With r²SCAN+rVV10 on rescaled r²SCAN geometries, we obtain for the bound N–vacancy pair, with the vacancy on the W site, in C1 W2 [No. 162] (N next to 5 W and 2 C, including the vacancy's formation, N taken from N2 gas, removed W referred to the pure element) (remark: not checked against measurements) a solution energy E_sol excluding zero-point energy of 1.37 eV and an energy of dissolution (r2SCAN ZPVE included) of 1.40 eV.
Calculations on an O atom (bonded to 3 Ga; 2.78 Å from the defect) at interstitial H (charge -1; as H on metal; nearest metals Ga at 1.6 Å, Ga at 2.7 Å, Zn at 2.8 Å, Zn at 3.0 Å and Ga at 3.0 Å) in amorphous Ga-Zn oxide (Ga:Zn = 2:1) with DFT (r2SCAN) (remark: not checked against measurements; a learned potential made the glass; usually not the lowest form at this charge; includes a lasting rearrangement of the glass; without the cell's charged background, about 0.2 eV higher per unit of positive charge; with the core hole its sign may differ) yield an initial-state O 1s core-level shift (CLS) from the mean O binding energy in the defect-free film of -0.17 eV and an O 1s BE shift (initial state only, same atom, defective minus pristine) of -0.18 eV.
Calculations on the reaction Al(EtCp)(CH3)2* → Al(EtCp)(CH3)* + CH3* on Al/Ru-terminated RuAl(110) with harmonic transition-state theory on r²SCAN+rVV10//rev-vdW-DF2 (remark: the same calculation in rev-vdW-DF2 missed its lab check on barriers; the slab's lower magnetic state isn't used) yield a reactive sticking coefficient at 300 °C (log10) of 0.0.
With r²SCAN + one-dimensional multiphonon theory with HSE06 coupling, we obtain for the vacancy-Fe pair (VN–FeGa) in wurtzite GaN (net spin 4 μB at charge +2 and 5 μB at charge +1) (remark: such values missed their lab check badly, and real capture can be far faster) a σp (direct multiphonon, 300 K, q = +1) of 1.9e-20 cm².